Simulation summary

Formula; Space group; System; Method; Remark; Result
orthorhombic AgNO3; #61; free carriers (electrons); r²SCAN+SOC; -; "maximum PF/τ at 300 K 4.2 ×10¹⁰ W/(m K² s); maximum PF/τ at 600 K 9.4 ×10¹⁰ W/(m K² s); maximum PF/τ at 900 K 12 ×10¹⁰ W/(m K² s)"
monoclinic K3Rh(C2O4)2Cl2·4H2O; #12; holes; HSE06+SOC; The holes are so heavy that they may hop rather than move in bands, which the calculation assumes; "maximum PF/τ at 300 K 3.5 ×10¹⁰ W/(m K² s); maximum PF/τ at 600 K 3.6 ×10¹⁰ W/(m K² s); maximum PF/τ at 900 K 4.3 ×10¹⁰ W/(m K² s)"
Sr3GeO; Pnma; electrons; r²SCAN+SOC; The undoped crystal's own electrons and holes change the coefficient by 10 μV/K or more up to 10¹⁸ per cm³ at 600 K and up to 10¹⁹ at 900 K, and the second set's often at heavier doping and lower temperature too. Those values hang on the gap, and on giving electrons and holes the same relaxation time. r2SCAN usually makes a gap too narrow. HSE06 gives these bands a gap of 0.70 eV; "maximum PF/τ at 300 K 4.6 ×10¹⁰ W/(m K² s); maximum PF/τ at 600 K 13 ×10¹⁰ W/(m K² s); maximum PF/τ at 900 K 23 ×10¹⁰ W/(m K² s)"
tetragonal ordered Hg0.5Zn0.5S; #115; free carriers (electrons); HSE06+SOC; -; "maximum PF/τ at 300 K 1.5 ×10¹⁰ W/(m K² s); maximum PF/τ at 600 K 4.1 ×10¹⁰ W/(m K² s); maximum PF/τ at 900 K 7.4 ×10¹⁰ W/(m K² s)"
monoclinic TiCaGeO5; #15; holes; r²SCAN+SOC; -; "maximum PF/τ at 300 K 21 ×10¹⁰ W/(m K² s); maximum PF/τ at 600 K 35 ×10¹⁰ W/(m K² s); maximum PF/τ at 900 K 38 ×10¹⁰ W/(m K² s)"
GaTaO4; Cmmm; electrons; HSE06+SOC; -; maximum S²σ/τ at 600 K for abs(S) ≥ 100 μV/K 12 ×10¹⁰ W/(m K² s)
orthorhombic SnZnAsP; #24; free carriers (electrons); r²SCAN+SOC; The undoped crystal's own electrons and holes change the coefficient by 10 μV/K or more up to 10¹⁸ per cm³ at 900 K, and the second set's often at heavier doping and lower temperature too. Those values hang on the gap, and on giving electrons and holes the same relaxation time. r2SCAN usually makes a gap too narrow. HSE06 gives these bands a gap of 1.13 eV; maximum S²σ/τ at 300 K for abs(S) ≥ 100 μV/K 0.92 ×10¹⁰ W/(m K² s)
orthorhombic GeAsS; #52; holes; r²SCAN+SOC; -; "maximum PF/τ at 300 K 19 ×10¹⁰ W/(m K² s); maximum PF/τ at 600 K 26 ×10¹⁰ W/(m K² s); maximum PF/τ at 900 K 29 ×10¹⁰ W/(m K² s)"
tetragonal niobium rhodium gallium antimonide Nb2Rh2GaSb; #122; free carriers (electrons); HSE06+SOC; -; "maximum PF/τ at 300 K 7.4 ×10¹⁰ W/(m K² s); maximum PF/τ at 600 K 19 ×10¹⁰ W/(m K² s); maximum PF/τ at 900 K 30 ×10¹⁰ W/(m K² s)"
α-MoO3; -; holes; r²SCAN+SOC; -; "maximum PF/τ at 300 K 17 ×10¹⁰ W/(m K² s); maximum PF/τ at 600 K 34 ×10¹⁰ W/(m K² s); maximum PF/τ at 900 K 51 ×10¹⁰ W/(m K² s)"
tetragonal silver copper indium telluride AgCuIn2Te4; #82; free carriers (electrons); r²SCAN+SOC; The undoped crystal's own electrons and holes change the coefficient by 10 μV/K or more up to 10¹⁸ per cm³ at 600 K and up to 10¹⁸ at 900 K, and the second set's often at heavier doping and lower temperature too. Those values hang on the gap, and on giving electrons and holes the same relaxation time. r2SCAN usually makes a gap too narrow. HSE06 gives these bands a gap of 0.75 eV; "maximum PF/τ at 300 K 2.7 ×10¹⁰ W/(m K² s); maximum PF/τ at 600 K 9.4 ×10¹⁰ W/(m K² s); maximum PF/τ at 900 K 21 ×10¹⁰ W/(m K² s)"
orthorhombic InPO4; #62; free carriers (electrons); r²SCAN+SOC; -; "maximum PF/τ at 300 K 2.7 ×10¹⁰ W/(m K² s); maximum PF/τ at 600 K 7.4 ×10¹⁰ W/(m K² s); maximum PF/τ at 900 K 13 ×10¹⁰ W/(m K² s)"
orthorhombic tin oxide SnO; #31; free carriers (electrons); HSE06+SOC; -; "maximum S²σ/τ at 300 K for abs(S) ≥ 100 μV/K 3.6 ×10¹⁰ W/(m K² s); maximum S²σ/τ at 600 K for abs(S) ≥ 100 μV/K 26 ×10¹⁰ W/(m K² s)"
cubic ZnPo; #216; holes; HSE06+SOC; -; maximum S²σ/τ at 900 K for abs(S) ≥ 100 μV/K 20 ×10¹⁰ W/(m K² s)
Sr2ScTaS6; P21/c; holes; HSE06+SOC; -; "maximum PF/τ at 300 K 4.8 ×10¹⁰ W/(m K² s); maximum PF/τ at 600 K 14 ×10¹⁰ W/(m K² s); maximum PF/τ at 900 K 24 ×10¹⁰ W/(m K² s)"
tetragonal lithium strontium nitride LiSrN; #131; free carriers (electrons); HSE06+SOC; -; "maximum PF/τ at 300 K 2.2 ×10¹⁰ W/(m K² s); maximum PF/τ at 600 K 6.0 ×10¹⁰ W/(m K² s); maximum PF/τ at 900 K 11 ×10¹⁰ W/(m K² s)"
calcite-type ScBO3; -; holes; HSE06+SOC; -; "maximum PF/τ at 300 K 40 ×10¹⁰ W/(m K² s); maximum PF/τ at 600 K 55 ×10¹⁰ W/(m K² s); maximum PF/τ at 900 K 59 ×10¹⁰ W/(m K² s)"
tetragonal Ag4TeO5; #87; free carriers (electrons); r²SCAN+SOC; The undoped crystal's own electrons and holes change the coefficient by 10 μV/K or more up to 10¹⁹ per cm³ at 300 K, up to 10¹⁹ at 600 K and up to 10²⁰ at 900 K, and the second set's often at heavier doping and lower temperature too. Those values hang on the gap, and on giving electrons and holes the same relaxation time. r2SCAN usually makes a gap too narrow. HSE06 gives these bands a gap of 0.86 eV; "maximum PF/τ at 300 K 2.7 ×10¹⁰ W/(m K² s); maximum PF/τ at 600 K 7.2 ×10¹⁰ W/(m K² s); maximum PF/τ at 900 K 14 ×10¹⁰ W/(m K² s)"
hexagonal BaBF10P; #189; free carriers (electrons); HSE06+SOC; -; "maximum PF/τ at 300 K 3.2 ×10¹⁰ W/(m K² s); maximum PF/τ at 600 K 9.1 ×10¹⁰ W/(m K² s); maximum PF/τ at 900 K 15 ×10¹⁰ W/(m K² s)"
trigonal samarium hydride SmH3; #165; holes; r²SCAN+SOC; The undoped crystal's own electrons and holes change the coefficient by 10 μV/K or more up to 10¹⁸ per cm³ at 300 K, up to 10¹⁹ at 600 K and up to 10¹⁹ at 900 K, and the second set's often at heavier doping and lower temperature too. Those values hang on the gap, and on giving electrons and holes the same relaxation time. r2SCAN usually makes a gap too narrow. In the DFT code and without spin-orbit coupling, HSE06 gives these bands a gap of 0.43 eV; "maximum PF/τ at 300 K 2.5 ×10¹⁰ W/(m K² s); maximum PF/τ at 600 K 6.8 ×10¹⁰ W/(m K² s); maximum PF/τ at 900 K 12 ×10¹⁰ W/(m K² s)"
rhombohedral potassium manganese chromium oxide K3MnCrO8; #160; holes; r²SCAN+SOC; The undoped crystal's own electrons and holes change the coefficient by 10 μV/K or more up to 10¹⁹ per cm³ at 900 K, and the second set's often at heavier doping and lower temperature too. Those values hang on the gap, and on giving electrons and holes the same relaxation time. r2SCAN usually makes a gap too narrow. HSE06 gives these bands a gap of 2.05 eV; "maximum PF/τ at 300 K 6.8 ×10¹⁰ W/(m K² s); maximum PF/τ at 600 K 13 ×10¹⁰ W/(m K² s); maximum PF/τ at 900 K 13 ×10¹⁰ W/(m K² s)"
monoclinic strontium bismuth fluoride SrBiF7; #11; free carriers (electrons); HSE06+SOC; -; "maximum PF/τ at 300 K 3.7 ×10¹⁰ W/(m K² s); maximum PF/τ at 600 K 9.4 ×10¹⁰ W/(m K² s); maximum PF/τ at 900 K 14 ×10¹⁰ W/(m K² s)"
Zn2GeF6; P-31m; electrons; HSE06+SOC; -; "maximum PF/τ at 300 K 3.3 ×10¹⁰ W/(m K² s); maximum PF/τ at 600 K 9.1 ×10¹⁰ W/(m K² s); maximum PF/τ at 900 K 19 ×10¹⁰ W/(m K² s)"
tetragonal zinc indium aluminum selenide ZnInAlSe4; #82; free carriers (electrons); HSE06+SOC; -; "maximum PF/τ at 300 K 2.3 ×10¹⁰ W/(m K² s); maximum PF/τ at 600 K 8.9 ×10¹⁰ W/(m K² s); maximum PF/τ at 900 K 19 ×10¹⁰ W/(m K² s)"